crystal & symmetry & method & result \\
\hline
tetragonal Al₈Fe₄Ti & I4/mmm, no. 139 & DFT (r2SCAN) & bulk elastic modulus 126 GPa \\
trigonal GeO₆RuSr & P3̄1c, no. 163 & DFT (r2SCAN) & shear elastic modulus 39.5 GPa; Young's modulus of elasticity 105 GPa; Poisson's ratio (μ) 0.33; ρ_calc 4.96 g/cm3; bulk modulus (K) 96.1 GPa; elastic anisotropy (universal index) 2.2 \\
hexagonal BLa₃O₉W & P6₃, no. 173 & DFT (r2SCAN) & La 5d orbital occupancy per atom 1.1; mean energy of the filled lanthanum 5d states measured from the valence band edge -2.51 eV; La 4f orbital occupancy per atom 0.2; mean energy of the filled lanthanum 4f states measured from the valence band edge -1.46 eV; W 5d orbital occupancy per atom 3.0; mean energy of the filled tungsten 5d states measured from the valence band edge -3.95 eV \\
orthorhombic AgPt₂Sr₂ & Immm, no. 71 & DFT (r2SCAN) & formation enthalpy -0.75 eV atom⁻¹ \\